Simulation summary

Formula  Case  Theory  Remark  Distance from Zr to its nearest bonded O neighbour [Å]  Maximum bond distance r_max(Zr–O) [Å]  d(Zr–F_ads) [Å]
(-111)-oriented monoclinic ZrO2 after surface hydroxylation (4.5 × 10¹⁴ OH/cm² in bridging sites)  surface Zr atom (bonded to 6 O, and to F of the adsorbate; 1.6 Å below the adsorbate-free surface's top heavy atom) beside intact adsorbed XeF2, coverage = 0.75/nm2  r2SCAN+rVV10  at best metastable, as a reacted form is lower  2.02  2.35  2.36